Simulation summary

Au_Si–H near the interface of HfO2/SiO2 on Si0.75Ge0.25(001) biaxially strained to Si, 3.0 Å into the Si0.75Ge0.25 from interface 1, the upper (001) face of Si0.75Ge0.25 against SiO2 by r²SCAN (remark: one site in one model; one charge is only metastable; not checked against measurements) -> transition level above valence band of Si0.75Ge0.25 (+1/0) -0.29 eV, transition level above valence band of Si0.75Ge0.25 (-1/-2) 0.63 eV
a shorted capacitor of tetragonal (P4mm) PbTiO3 (001) between Au(001) electrodes, 17 cation planes thick, ending in TiO2, fcc Au strained to fit the film, abrupt single-domain model by RPBE on r²SCAN+rVV10 geometries (remark: the same calculation in r2SCAN+rVV10 missed its lab check; the electrode is strained by up to 5.7%; sensitive to the k-mesh; a band edge is near the Fermi level in r2SCAN+rVV10, so carriers may spill into the film; includes any change in the interface's bonding) -> change in the electron barrier on polarization switching (pointing away from the electrode minus toward it) 0.85 eV
gaseous InMe(vinyl), name: methyl(vinyl)indium by binary-encounter-Bethe (BEB) theory on G0W0 levels//ωB97X-D3(BJ) (remark: not checked against measurements) -> electron energy at the peak of the ionization cross section 70 eV
formation of [Sb(C2H4NO2)(OH)5]⁻ and H2O from [Sb(OH)6]⁻ and C2H5NO2 in aqueous media, ligand, in any protonation state: glycinate by r²SCAN-D4/SMD//B3LYP-D4 with no outer waters (remark: not checked against measurements, and ωB97M-V/SMD's mean absolute error on binding constants is 9.3 log units) -> log10 of the equilibrium constant at 25 °C -1.9